Simulation summary

CsSnI2Br perovskite [P4/mmm] / GGA-PBEsol / lattice constant a 6.180 Å / lattice constant c 5.752 Å / density 4.424 g/cm³ / mean distance to the nearest neighbour 3.231 Å / shortest distance from Br to its first shell of neighbours 2.876 Å / longest distance from Br to its first shell of neighbours 2.876 Å